Computed values

transition-state theory on HSE06-D3(BJ)//r2SCAN+rVV10 (no better than guessing on published processes) run on (2×1)-reconstructed Si(100) with each dimer atom capped by a single Cl compared with amorphous SiO2 bearing 4.1 OH/nm², initial uptake of SiCl4 with no inhibitor, precursor at 10 Pa (remark: r2SCAN+rVV10 missed its lab check on sticking probabilities; first steps on ideal surfaces, not a film's selectivity; one patch of a glass that a learned potential made; the limits are for a further step that takes 1 s or no time; the reference surface relaxed to a lower form; the slab has a lower form; this approach missed its lab check on selectivity) finished: log10 relative uptake rate (Cl-terminated Si vs. SiO2, 500 °C, lower limit) = -20.3, log10 relative uptake rate (Cl-terminated Si vs. SiO2, 600 °C, lower limit) = -19.4, upper limit of log10 selectivity (ratio of uptake rates) for Cl-terminated Si over SiO2 at 500 °C = -18.3, upper limit of log10 selectivity (ratio of uptake rates) for Cl-terminated Si over SiO2 at 600 °C = -16.1